DFT results

Within GGA-PBE, an atomically thin sheet of ZrSnSe3S is found to have a calculated Eg of 0.00 eV.
A (100) film of ScAg2 (about 7 Å thick, with Hg for the outermost Ag) was studied in GGA-PBEsol, where its calculated Eg equals 0.00 eV.